Computed values

With r²SCAN, we obtain for In<sub>2</sub>B<sub>2</sub>As<sub>3</sub>Sb (No. 1) a near-Fermi-level density of states (DOS, window half-width ≈ 0.4 eV) of 0.150 states/eV per atom. With MACE-MPA-0+D3(BJ) (machine-learned potential), we obtain for Hf<sub>Ga</sub> (6-fold site) in monoclinic gallium oxide (1 in every 12 substituted) a ΔE<sub>sub</sub> of -4.10 eV. With SOGGA, we obtain for neutral Zr<sub>Sn</sub> (site 1 of 4) in intermetallic ZrMn<sub>6</sub>AlSn<sub>5</sub> (No. 187) (39-atom supercell) (remark: doubtful) a total spin magnetic moment of the cell of 36.36 μB. With SevenNet-0 (machine-learned potential), we obtain for F<sub>O</sub> (site 1 of 2) in niobium oxide (Nb<sub>4</sub>O<sub>5</sub>) (No. 137) (1 in every 20 substituted) a ΔE<sub>sub</sub> of 0.05 eV. Calculations on Te<sub>Se</sub> in ordered ScSe<sub>0.8</sub>S<sub>0.2</sub> (No. 87) (1 in every 12 substituted) with HSE06 yield a ΔE<sub>sub</sub> of 1.23 eV. With HSEsol, we obtain for Be<sub>2</sub>Cd<sub>3</sub>SSe<sub>4</sub> (No. 44) a computed band-gap energy of 2.20 eV. With HISS+SOC, we obtain for the (110) face of rubidium silver telluride (RbAg<sub>3</sub>Te<sub>2</sub>) (No. 12) (13.0 Å thick layer) (remark: doubtful: it includes the strain energy of another functional's geometry) a surface formation energy of 0.26 J/m². Calculations on intermetallic PdAg<sub>5</sub> (No. 65) with r2SCAN+SOC yield an average volume per atom of 16.8 Å³/atom. Calculations on neutral V<sub>Cu</sub> (9-fold site) in intermetallic La<sub>3</sub>Cu<sub>4</sub>Zn<sub>7</sub> (No. 12) (relative to the pure elements, supercell of 28 atoms) with r²SCAN yield a defect formation enthalpy ΔH<sub>f</sub> of 0.62 eV. With vdW-DF2, we obtain for F<sub>O</sub> (2-fold site) in alpha-sodium metavanadate (1 in every 24 substituted) (remark: doubtful: it includes the strain energy of another functional's geometry) a ΔE<sub>sub</sub> of 0.65 eV. Calculations on neutral V<sub>P</sub> (site 2 of 3) in ordered In<sub>0.2</sub>Al<sub>0.8</sub>P (No. 119) (relative to the pure elements, supercell of 50 atoms) with PET-OMat-S (machine-learned potential) yield a defect formation enthalpy ΔH<sub>f</sub> of 3.85 eV. Calculations on the (001) face of monazite-type strontium selenate (3.5 Å thick layer) with PBEsol+D3(BJ) yield a CBM depth below vacuum of 2.86 eV. With HSE06, we obtain for the (100) face of intermetallic Fe<sub>2</sub>Pd<sub>6</sub>Cu (No. 69) (5.8 Å thick layer) (remark: doubtful: it includes the strain energy of another functional's geometry) a surface formation energy of 1.58 J/m². With HSE06, we obtain for a two-dimensional (2D) nanosheet of CrSeI (No. 59) (thickness of 3 layers) a computed band-gap energy of 0.97 eV. With PBEsol, we obtain for neutral V<sub>Au</sub> in Ta<sub>4</sub>AuC<sub>2</sub>P (No. 187) (32-atom supercell) a near-Fermi-level density of states (DOS, window half-width ≈ 0.4 eV) of 0.404 states/eV per atom. Calculations on MgCd4Zn3S8 (Cm) with PBE0 yield a computed largest eigenvalue gap in the neighborhood of the Fermi level of 3.311 eV and a computed energy of the lowest unoccupied state relative to the highest occupied state of 3.311 eV.